Q: What does r2SCAN+rVV10 give for lutetium-doped AlN, hexagonal BN-like polymorph with planarity enforced, 25% cation-site doping (relaxed lattice parameters and positions (zero stress), one Al36Lu12N48 SQS, no configurational averaging)?
A: The volume per cation is 22.33 Å3 and the c/a lattice parameter ratio is 1.276.

Task: estimate the r2SCAN+rVV10 result for wurtzite AlN with B on 16.7% of the cation sites ((0001) film at +2% biaxial strain, one quasi-random Al40B8N48 cell, uniform polarization reversal through the layered hexagonal structure).
Answer: saddle-point volume per cation site 18.83 Å3, transition-state c/a ratio 1.490 and calculated E_gap (at the transition state) 3.61 eV

Q: What does r2SCAN+rVV10 give for zinc- and titanium-codoped wurtzite AlN, with 8.33% and 8.33% of cation sites occupied, respectively ((0001) film, -3% epitaxial strain, one Al40Zn4Ti4N48 SQS supercell)?
A: The volume per cation is 20.40 Å3, the c/a lattice parameter ratio is 1.672, the mean u parameter is 0.3740 and the mean in-plane stress (tensile positive) is -14.6 GPa.

Task: estimate the r2SCAN+rVV10 result for the polar Pca2₁ phase of ZrO2 with 3.12 cat.% Sr and compensating vacancies on 1.56% of O sites ((001) layer, 0% biaxial strain, one quasi-random Zr31SrO63 structure, lowest polarization-inversion path found with no constraint on the path, 32 formula units).
Answer: saddle-point volume per cation site 34.23 Å3 and calculated E_gap (at the transition state) 4.07 eV

Task: estimate the r2SCAN+rVV10 result for polar orthorhombic (Pca21) ZrO2 with Al on 12.5% of the cation sites and Ta on 12.5% of the cation sites (stress-free, one quasi-random Zr24Al4Ta4O64 cell, uniform polarization reversal with the polar and spacer layers swapping roles).
Answer: saddle-point volume per cation site 34.40 Å3 and calculated E_gap (at the transition state) 4.32 eV

Q: What does r2SCAN+rVV10 give for wurtzite GaN with 41.7% La on the cation sublattice (relaxed lattice parameters and positions (zero stress), one Ga28La20N48 SQS, no configurational averaging)?
A: The volume per cation is 29.98 Å3, the c/a lattice parameter ratio is 1.589 and the mean u parameter is 0.3808.

Task: estimate the r2SCAN+rVV10 result for Pca2_1 Hf0.5Zr0.5O2:(La,Sc) with 3.12% La and 3.12% Sc on the cation sublattice and 1.56% charge-compensating V_O on the O sublattice (relaxed lattice parameters and positions (zero stress), one Hf15Zr15LaScO63 SQS, no configurational averaging).
Answer: volume per cation 33.74 Å3 and mean polar shift of the anions from ideal fluorite positions 0.278 angstrom

Task: estimate the r2SCAN+rVV10 result for wurtzite Al0.67Sc0.33N with 8.33% La on the cation sublattice ((0001) film, -3% epitaxial strain, one Al28Sc16La4N48 SQS supercell).
Answer: volume per cation 23.76 Å3, c/a lattice parameter ratio 1.629, mean u parameter 0.3824 and mean in-plane stress (tensile positive) -8.5 GPa